Computed values

Crystal; Space group; Case; Functional; Remark; Result
Al; -; Re_Al; RPBE; the same calculation in PBEsol missed its lab check; isotropic principal value of the elastic dipole (positive if it expands the crystal) -4.4 eV
zinc-blende SiGe; F-43m; Ru on Si's site, an ordered alloy, in its lowest form at each charge; r2SCAN; "the same atoms are lower as another defect; not checked against measurements"; isotropic principal value of the elastic dipole (positive if it expands the crystal) (charge 0) -0.4 eV
W; -; Ta_W; PBEsol; this method missed its lab check; isotropic principal value of the elastic dipole (positive if it expands the crystal) 3.1 eV
c-BAs; -; Mgᵢ, at the global minimum of its migration energy profile; PBEsol; not checked against measurements; isotropic principal value of the elastic dipole (positive if it expands the crystal) (charge +2, Fermi level at the valence band top) 15.6 eV
Si; -; Nb_Si, ground-state configuration in each charge state; HSE06; -; isotropic principal value of the elastic dipole (positive if it expands the crystal) (charge -1, Fermi level at the valence band top) 6.1 eV
rock salt TaC; Fm3̄m; O_C; r2SCAN; not checked against measurements; isotropic principal value of the elastic dipole (positive if it expands the crystal) 3.2 eV
ferrite (Fe); -; Al_Fe; RPBE; this method missed its lab check; isotropic principal value of the elastic dipole (positive if it expands the crystal) 4.4 eV
B2 RuAl; -; Cr_Ru; r2SCAN; not checked against measurements; isotropic principal value of the elastic dipole (positive if it expands the crystal) 2.6 eV
L12 Al₃Sc; -; W_Sc; r2SCAN; not checked against measurements; isotropic principal value of the elastic dipole (positive if it expands the crystal) -6.6 eV
gallium arsenide GaAs; -; (Cu_Ga–Hᵢ) defect complex, ground-state configuration in each charge state; HSE06; -; isotropic principal value of the elastic dipole (positive if it expands the crystal) (charge -1, Fermi level at the valence band top) 2.7 eV
rock-salt TiN; Fm-3m; Sc on Ti's site; r2SCAN; not checked against measurements; isotropic principal value of the elastic dipole (positive if it expands the crystal) 5.8 eV
Au; -; Ta_Au; PBEsol; this method missed its lab check; isotropic principal value of the elastic dipole (positive if it expands the crystal) 0.6 eV
BN; F-43m; vanadium (V, which isn't a vacancy) on B's site, in its lowest form at each charge; HSE06; not checked against measurements; isotropic principal value of the elastic dipole (positive if it expands the crystal) (charge 0) 27.5 eV
Rh; -; Be_Rh; PBEsol; this method missed its lab check; isotropic principal value of the elastic dipole (positive if it expands the crystal) -6.5 eV
3C-SiC; -; Cuᵢ, at the global minimum of its migration energy profile; PBEsol; not checked against measurements; isotropic principal value of the elastic dipole (positive if it expands the crystal) (charge +1, Fermi level at the valence band top) 14.0 eV
CaF2; Fm-3m; interstitial Na, in the lowest form on its migration path; HSE06; not checked against measurements; isotropic principal value of the elastic dipole (positive if it expands the crystal) (charge +1, Fermi level at the valence band top) 4.7 eV